Calculated properties

- Sr5Ca in P-62m, #189: PET-OMAD-S (machine-learned potential) C44 6.24 GPa, Poisson's ratio (Voigt–Reuss–Hill average) 0.280, polycrystalline P-wave velocity 2.828 km s⁻¹, transverse elastic wave velocity in the polycrystal 1.563 km s⁻¹, Θ_D (elastic) 140.7 K
- ScNi2Sb in P63/mmc, #194: r2SCAN unit cell dimension a 4.194 Å, length of lattice vector c 8.233 Å, mass per unit volume 7.521 g/cc, mean nearest-neighbour distance 2.590 Å, shortest interatomic distance d_min 2.535 Å
- CdZn4S2Te3 in R3m: r2SCAN enthalpy of formation -0.66 eV atom⁻¹
- V11Fe in Immm, #71: r²SCAN+rVV10 mean density of states in a window of roughly ±0.4 eV centred on E_F 1.301 states/eV per atom